Computed values

formula	space group	case	theory	result	measured
Ag2Au2SbSn	I4mm	-	SevenNet-l3i5 (machine-learned potential)	elastic stiffness coefficient c44 13.37 GPa; isotropic Poisson ratio (VRH) 0.419; polycrystalline longitudinal sound velocity 3.154 km/s; shear sound speed (polycrystalline) 1.178 km/s; Debye temperature from elastic wave velocities 143.7 K	-
Cs2InScS4	P-3m1	-	r²SCAN	static dielectric constant κ 13.3	-
La3RuZn2	P4/mmm	-	HISS	atomic volume 25.7 Å³/atom	-
ClFHgTl2	I-4m2	-	GGA-PBEsol	atomic volume 29.0 Å³/atom	-
tungsten dinitride (WN2)	Fd-3m	+3.6% biaxial strain in the (001) plane	r²SCAN	density 4.467 g/cm3; average nearest-neighbor distance 1.859 angstrom; shortest W nearest-neighbour distance 1.859 angstrom; distance from tungsten to the furthest atom in its first coordination sphere 1.859 angstrom; strain perpendicular to the (001) plane -5.335 %	unstrained WN2 (hexagonal): density = 7700 kg/m³
HgSc2SeTe3	P1	on the lattice of HgAl2SeTe3	HSE	computed Eg (direct) 2.186 eV	-
Cd4STe5Zn2	P3m1	-	r2SCAN+D3(BJ)-ATM	atomic volume 30.9 Å³/atom	-
WRhPt	Imm2	-	r²SCAN	density 18.10 g/cm3; average nearest-neighbor distance 2.717 angstrom; a-axis lattice constant 2.745 angstrom; lattice constant b 3.874 angstrom; cell length c 8.314 angstrom; ⟨dNN⟩ (W site, 12-fold coordination) 2.748 angstrom	-